Calculated properties

We ran r2SCAN+rVV10 on the reaction [C6H15O3Si]* + Hf(MeCp)2Me(OMe) → Me* + [C6H15O3Si]Hf(MeCp)2(OMe)* (Hf(MeCp)2Me(OMe) = methoxo(methyl)bis(methylcyclopentadienyl)hafnium) at a full inhibitor layer of trimethoxy(propyl)silane (bound by Si(nPr)(OMe)3 → SiC6H15O3* + ½ H2; 1.9 per nm²) on bare Ru(0001) (1.57 nm² cell) and found that its Bader charge on the reacting Ru atom in the transition state is 0.08 e, its Bader charge on the reacting O atom in the transition state is -1.43 e, its Bader charge on the reacting Hf atom in the transition state is 2.24 e and its Bader charge on the reacting C atom in the transition state is -0.33 e.